Calculated properties

Formula	Symmetry	Method	Remark	E_f [eV/atom]
Pb3HgS4	P1	hybrid DFT (HSE06)	doubtful: it includes the strain energy of another functional's geometry	-0.44
Cd4HgS2Te3	Cm	DFT (r2SCAN)	-	-0.53